Simulation summary

Q: What does r2SCAN give for a phosphorus–hydrogen defect pair (P<sub>Si</sub>–H<sub>i</sub>) in hafnium(IV) silicate (HfSiO<sub>4</sub>) (space group I4<sub>1</sub>/amd, tetragonal) (charge 0, Cs symmetry, local vibrational mode: the 2nd highest of 6, a bend or wag of H across its bond to P)?
A: The harmonic isotopic shift on replacing ¹⁶O with ¹⁸O at a site 1.63 Å from the defect's P is -2.7 cm⁻¹.

Task: estimate the r2SCAN result for an yttrium–hydrogen defect pair (Y<sub>Al</sub>–H<sub>i</sub>) in sapphire (aluminum(III) oxide) (charge +1, C1 symmetry, local vibrational mode: the 2nd highest of 3, a bend or wag of H across its bond to O).
Answer: change in harmonic wavenumber upon deuteration at the defect's H site -323.8 cm⁻¹ and harmonic H/D frequency ratio with the defect's H replaced by D 1.352

Task: estimate the r2SCAN result for C on Si's site next to interstitial N in diamond cubic Si (space group Fd-3m) (charge -1, Cs symmetry, local vibrational mode: the 5th highest of 5).
Answer: harmonic vibrational frequency shift on substituting ¹³C for the defect's ¹²C -17.3 cm⁻¹

Q: What does r2SCAN give for a carbon–oxygen defect pair (C<sub>Si</sub>–O<sub>N</sub>) in beta-trisilicon tetranitride (charge 0, Cs symmetry, local vibrational mode: the only one, mainly a stretch of N-C) (remark: may lie within the host's longitudinal optical band)?
A: The harmonic vibrational frequency shift on substituting ¹³C for the defect's ¹²C is -23.5 cm⁻¹ and the harmonic ¹⁴N → ¹⁵N isotope shift for an N atom 1.44 Å from the defect C atom is -8.5 cm⁻¹.

Q: What does r2SCAN give for a carbon–nitrogen defect pair (C<sub>i</sub>–N<sub>i</sub>) in 4H-carborundum (space group P6<sub>3</sub>mc, hexagonal) (4H polytype, charge -1, C1 symmetry, local vibrational mode: the 5th highest of 7) (remark: may lie within the host's longitudinal optical band)?
A: The harmonic ¹⁴N → ¹⁵N isotope shift for the defect N atom is -4.4 cm⁻¹ and the harmonic vibrational frequency shift on substituting ¹³C for the defect's ¹²C is -1.5 cm⁻¹.

Q: What does r2SCAN give for a silicon–vacancy defect pair (Si<sub>Hf</sub>–V<sub>O</sub>) in monoclinic hafnium(IV) oxide (charge +2, at a 3-fold site of O and a 4-fold site of O, C1 symmetry, local vibrational mode: the 2nd highest of 2) (remark: its lab check passed, but had no case like this; may lie within the host's longitudinal optical band)?
A: The harmonic vibrational frequency shift on substituting ³⁰Si for the defect's ²⁸Si is -7.8 cm⁻¹.

Task: estimate the r2SCAN result for a scandium–hydrogen defect pair (Sc<sub>Hf</sub>–H<sub>i</sub>) in hafnium zirconate (HfZrO<sub>4</sub>) (space group Pc, monoclinic) (polar orthorhombic phase, Hf and Zr in alternate (001) planes, charge 0, C1 symmetry, local vibrational mode: the 2nd highest of 3, a bend or wag of H across its bond to O).
Answer: harmonic isotopic shift on replacing ¹⁶O with ¹⁸O at a site 0.97 Å from the defect's H -1.8 cm⁻¹

Task: estimate the r2SCAN result for a boron interstitial in α-quartz silicon(IV) oxide (charge +3, C2 symmetry, local vibrational mode: the highest of 4, in a phonon gap) (remark: its lab check passed, but had no case like this).
Answer: Δω<sub>harm</sub> (¹¹B→¹⁰B at defect B) 14.0 cm⁻¹

Task: estimate the r2SCAN result for a fluorine–hydrogen defect pair (F<sub>N</sub>–H<sub>i</sub>) in wurtzite gallium mononitride (space group P6<sub>3</sub>mc, hexagonal) (charge +1, C1 symmetry, local vibrational mode: the 4th highest of 4, in a phonon gap) (remark: its lab check passed, but had no case like this).
Answer: change in harmonic wavenumber upon deuteration at the defect's H site -10.7 cm⁻¹ and harmonic H/D frequency ratio with the defect's H replaced by D 1.025

Q: What does r2SCAN give for B on Mg's site next to F on O's site in MgO (space group Fm-3m) (charge +1, Cs symmetry, local vibrational mode: the highest of 3, mainly a stretch of O-B) (remark: its lab check passed, but had no case like this)?
A: The Δω<sub>harm</sub> (¹¹B→¹⁰B at defect B) is 26.8 cm⁻¹ and the harmonic isotopic shift on replacing ¹⁶O with ¹⁸O at a site 1.52 Å from the defect's B is -7.3 cm⁻¹.

Task: estimate the r2SCAN result for a nitrogen–tantalum defect pair (N<sub>Se</sub>–Ta<sub>W</sub>) in 2H-tungsten(IV) selenide (space group P6<sub>3</sub>/mmc, hexagonal) (2H polytype, at the measured lattice, charge -1, Cs symmetry, local vibrational mode: the 2nd highest of 4).
Answer: harmonic ¹⁴N → ¹⁵N isotope shift for the defect N atom -18.7 cm⁻¹

Q: What does r2SCAN give for N on O's site next to interstitial H in β-Ga2O3 (space group C2/m) (charge 0, at a 3-fold site of O, Cs symmetry, local vibrational mode: the 3rd highest of 3, a bend or wag of H across its bond to N)?
A: The change in harmonic wavenumber upon deuteration at the defect's H site is -302.8 cm⁻¹, the harmonic H/D frequency ratio with the defect's H replaced by D is 1.340 and the harmonic ¹⁴N → ¹⁵N isotope shift for the defect N atom is -2.1 cm⁻¹.

Q: What does r2SCAN give for a lithium–hydrogen defect pair (Li<sub>Zn</sub>–H<sub>i</sub>) in zincite (zinc monoxide) (charge 0, C3v symmetry, local vibrational mode: the 3rd highest of 5, shared by the defect's Li and H, 2-fold degenerate) (remark: its lab check passed, but had no case like this; may lie within the host's longitudinal optical band)?
A: The harmonic isotope shift for ⁷Li → ⁶Li substitution at the defect Li site is 19.6 cm⁻¹.

Q: What does r2SCAN give for interstitial N in monoclinic ZrO2 (space group P21/c) (charge -1, at a 3-fold site of O, C1 symmetry, local vibrational mode: the only one, mainly a stretch of O-N) (remark: its lab check passed, but had no case like this; the structure may be metastable in r2SCAN)?
A: The harmonic ¹⁴N → ¹⁵N isotope shift for the defect N atom is -15.5 cm⁻¹ and the harmonic isotopic shift on replacing ¹⁶O with ¹⁸O at a site 1.49 Å from the defect's N is -22.9 cm⁻¹.

Q: What does r2SCAN give for a lithium–hydrogen defect pair (Li<sub>Zn</sub>–H<sub>i</sub>) in indium gallium zinc oxide (InGaZnO<sub>4</sub>) (space group P2/m, monoclinic) (Ga and Zn ordered in rows, charge 0, C1 symmetry, local vibrational mode: the 3rd highest of 3, a bend or wag of H across its bond to O)?
A: The change in harmonic wavenumber upon deuteration at the defect's H site is -270.1 cm⁻¹, the harmonic H/D frequency ratio with the defect's H replaced by D is 1.348 and the harmonic isotopic shift on replacing ¹⁶O with ¹⁸O at a site 1.00 Å from the defect's H is -2.8 cm⁻¹.

Task: estimate the r2SCAN result for a carbon–hydrogen defect pair (C<sub>O</sub>–H<sub>i</sub>) in bixbyite diindium trioxide (charge +1, C1 symmetry, local vibrational mode: the highest of 6, mainly a stretch of C-H).
Answer: change in harmonic wavenumber upon deuteration at the defect's H site -764.0 cm⁻¹, harmonic H/D frequency ratio with the defect's H replaced by D 1.366 and harmonic vibrational frequency shift on substituting ¹³C for the defect's ¹²C -7.5 cm⁻¹

Task: estimate the r2SCAN result for a phosphorus–hydrogen defect pair (P<sub>Si</sub>–H<sub>i</sub>) in sinoite (disilicon dinitride oxide) (charge -2, C1 symmetry, local vibrational mode: the 2nd highest of 2, a bend or wag of H across its bond to N) (remark: may depend on the cell's size and k-points).
Answer: harmonic ¹⁴N → ¹⁵N isotope shift for an N atom 1.07 Å from the defect H atom -6.0 cm⁻¹